Simulation summary

| Compound | Symmetry | System | Functional | Result |
|---|---|---|---|---|
| hexagonal TaNbCAs | P6$_3$mc, No. 186 | - | MS0 | DOS within ~0.4 eV of E$_F$ 0.323 states/eV per atom |
| orthorhombic YCo$_2$Ga$_2$ | Cmme, No. 67 | Ti substitutional on Y (Ti$_\text{Y}$), 1 in every 6 substituted | r²SCAN | DOS within ~0.4 eV of E$_F$ 0.668 states/eV per atom |
| Cu3AsSSe3 | Cm | - | HSE | DOS within ~0.4 eV of E$_F$ 0.026 states/eV per atom |
| tetragonal Cu$_2$BiO$_4$ | I4$_1$/a, No. 88 | - | HSE | DOS within ~0.4 eV of E$_F$ 0.173 states/eV per atom; spin polarization near the Fermi level 91.73 %; largest on-site spin moment 0.483 μ_B |